monoclinic GeSi<sub>5</sub>N<sub>8</sub> (#6), neutral N vacancy (V<sub>N</sub>) (site 1 of 8), 28-atom cell; RPBE+D3; total magnetic moment per cell: 1 Bohr magnetons; maximum local spin moment: 0.216 Bohr magnetons
rhombohedral Mg<sub>4</sub>ZnO<sub>5</sub> (#166), substitutional Ga on the Zn site (Ga<sub>Zn</sub>), 1 in 4; r2SCAN (remark: doubtful); total magnetic moment per cell: 0.125 Bohr magnetons; maximum local spin moment: 0.032 Bohr magnetons
In4TeSeS2 (P3m1, #156), Br_S (site 2 of 2), 1 of 8 replaced; PBE+D3(BJ) (remark: doubtful); total magnetic moment per cell: 0.112 Bohr magnetons; maximum local spin moment: 0.007 Bohr magnetons
monoclinic AlGa<sub>3</sub>O<sub>6</sub> (#8), neutral Ga vacancy (V<sub>Ga</sub>) (site 3 of 3), 30-atom cell; revTPSS; total magnetic moment per cell: 3 Bohr magnetons; maximum local spin moment: 0.635 Bohr magnetons
rhombohedral BePdF<sub>6</sub> (#148), substitutional Cu on the Pd site (Cu<sub>Pd</sub>), 1 in 4; LAK; total magnetic moment per cell: 2.993 Bohr magnetons; maximum local spin moment: 1.194 Bohr magnetons
orthorhombic W<sub>3</sub>MoS<sub>4</sub>Se<sub>4</sub> (#25), neutral W vacancy (V<sub>W</sub>) (site 1 of 3), 24-atom cell; LDA (remark: doubtful: the moment doesn't fit the electron count, so bands are partly filled on this k-mesh); total magnetic moment per cell: 0.678 Bohr magnetons; maximum local spin moment: 0.152 Bohr magnetons
monoclinic TiSi<sub>2</sub>O<sub>6</sub> (#5), substitutional vanadium on the Ti site, 1 in 4; PBE+U; total magnetic moment per cell: 1.001 Bohr magnetons; maximum local spin moment: 0.968 Bohr magnetons
Ba3BAsO3 (P63/mmc), neutral B-on-As antisite, 32-atom cell; PBE; total magnetic moment per cell: 2 Bohr magnetons
rhombohedral Cd<sub>4</sub>SeTe<sub>3</sub> (#160), substitutional vanadium on the Cd site (site 1 of 4), 25% V; r2SCAN+rVV10; total magnetic moment per cell: 2.971 Bohr magnetons; maximum local spin moment: 2.633 Bohr magnetons
orthorhombic HZO (#51), neutral Li interstitial (Li<sub>i</sub>), 24-atom cell; PBEsol (remark: doubtful: the moment doesn't fit the electron count, so bands are partly filled on this k-mesh); total magnetic moment per cell: 0.665 Bohr magnetons; maximum local spin moment: 0.024 Bohr magnetons
rhombohedral GaZnInO<sub>4</sub> (#160), substitutional P on the O site (P<sub>O</sub>) (next to 1 Ga and 3 In), 1 in 16; r2SCAN; total magnetic moment per cell: 1 Bohr magnetons; maximum local spin moment: 0.277 Bohr magnetons
tetragonal cobalt chromite (#141), substitutional Sb on the Co site (Sb<sub>Co</sub>), 1 in 4; r2SCAN; total magnetic moment per cell: 16 Bohr magnetons; maximum local spin moment: 2.951 Bohr magnetons
alpha-silicon nitride, neutral Si vacancy (V<sub>Si</sub>) (site 2 of 2), 28-atom cell; LDA; total magnetic moment per cell: 3.996 Bohr magnetons; maximum local spin moment: 0.743 Bohr magnetons
HfZrSi2O8 (I-4m2), Sb substituting for Si (site 1 of 2), 1 in 6; PBE (remark: doubtful); total magnetic moment per cell: 0.375 Bohr magnetons; maximum local spin moment: 0.110 Bohr magnetons
alpha-quartz SiO2 (P3221), Ga substituting for Si, 1 in 9; PBE; total magnetic moment per cell: 1 Bohr magnetons; maximum local spin moment: 0.136 Bohr magnetons
trigonal Hf<sub>2</sub>ZrSSe<sub>5</sub> (#156), substitutional Nb on the Hf site (Nb<sub>Hf</sub>) (site 1 of 2), 1 in 14; r2SCAN0; total magnetic moment per cell: 1 Bohr magnetons; maximum local spin moment: 0.626 Bohr magnetons
trigonal Pb<sub>3</sub>GeSi<sub>3</sub>C<sub>5</sub> (#156), neutral Pb vacancy (V<sub>Pb</sub>) (site 1 of 3), 36-atom cell; PBEsol (remark: doubtful: the moment doesn't fit the electron count, so bands are partly filled on this k-mesh); total magnetic moment per cell: 2.753 Bohr magnetons; maximum local spin moment: 0.399 Bohr magnetons
demicheleite-(Cl) (bismuth sulfochloride), neutral interstitial Cl (Cl<sub>i</sub>), 24-atom cell; PBE+D4; total magnetic moment per cell: 0.919 Bohr magnetons; maximum local spin moment: 0.289 Bohr magnetons
rhombohedral InAlN<sub>2</sub> (#160), substitutional Pb on the Al site (Pb<sub>Al</sub>), 1 in 7; PBEsol (remark: doubtful); total magnetic moment per cell: 0.926 Bohr magnetons
t-zirconia, neutral Zr vacancy (V<sub>Zr</sub>), 24-atom cell; PBEsol; total magnetic moment per cell: 4 Bohr magnetons; maximum local spin moment: 0.558 Bohr magnetons
cobalt chloride, substitutional Li on the Co site (Li<sub>Co</sub>) in a sheet, 14.3% Li; LDA (VWN); total magnetic moment per cell: 19 Bohr magnetons; maximum local spin moment: 2.511 Bohr magnetons
trigonal InGaP<sub>2</sub> (#156), substitutional Fe on the Ga site (Fe<sub>Ga</sub>) (site 1 of 3), 1 in 9; PBE (remark: doubtful: the moment doesn't fit the electron count, so bands are partly filled on this k-mesh); total magnetic moment per cell: 4.282 Bohr magnetons; maximum local spin moment: 3.207 Bohr magnetons
beta-gallium selenide (#194), substitutional Zn on the Ga site (Zn<sub>Ga</sub>), 1 in 16; LDA (remark: doubtful); total magnetic moment per cell: 0.268 Bohr magnetons; maximum local spin moment: 0.035 Bohr magnetons
rhombohedral Pb<sub>2</sub>HfZrO<sub>6</sub> (#160), neutral antisite Hf on the Pb sublattice (Hf<sub>Pb</sub>) (site 1 of 2), 30-atom cell; revPBE (remark: doubtful: the moment doesn't fit the electron count, so bands are partly filled on this k-mesh); total magnetic moment per cell: 0.817 Bohr magnetons; maximum local spin moment: 0.539 Bohr magnetons
Li2TaNbO6 (R3), Hf substituting for Ta, 1 in 4; PBE; total magnetic moment per cell: 0.999 Bohr magnetons; maximum local spin moment: 0.108 Bohr magnetons
orthorhombic barium zirconate (#65), substitutional N on the O site (N<sub>O</sub>) (site 2 of 2), under +0.8% of biaxial strain in the (110) plane, 4.17% N; PBEsol; total magnetic moment per cell: 1 Bohr magnetons; maximum local spin moment: 0.619 Bohr magnetons
Mo4SSe7 (P3m1), neutral Se-on-Mo antisite (site 1 of 4), 36-atom cell; r2SCAN+D3(BJ); total magnetic moment per cell: 0.083 Bohr magnetons; maximum local spin moment: 0.033 Bohr magnetons
wurtzite InN (P63mc), neutral In vacancy, 36-atom cell; PBE; total magnetic moment per cell: 3.075 Bohr magnetons; maximum local spin moment: 0.472 Bohr magnetons
defect chalcopyrite zinc aluminum selenide, neutral Al vacancy (V<sub>Al</sub>) (site 1 of 2), 35-atom cell; PBEsol; total magnetic moment per cell: 1 Bohr magnetons; maximum local spin moment: 0.405 Bohr magnetons
orthorhombic Cd<sub>3</sub>MnTe<sub>4</sub> (#25), substitutional Sb on the Te site (Sb<sub>Te</sub>) (next to 3 Cd and 1 Mn), 1 in 16; LDA; total magnetic moment per cell: 0.991 Bohr magnetons; maximum local spin moment: 4.624 Bohr magnetons
SnSe2, Bi substituting for Sn in a sheet, 25% Bi; BLYP (remark: doubtful); total magnetic moment per cell: 0.095 Bohr magnetons; maximum local spin moment: 0.011 Bohr magnetons
MgCd2ZnSe4 (R3m), As substituting for Se (next to 3 Cd and 1 Mg), 6.25% As; LAK (remark: doubtful: the moment doesn't fit the electron count, so bands are partly filled on this k-mesh); total magnetic moment per cell: 0.778 Bohr magnetons; maximum local spin moment: 0.234 Bohr magnetons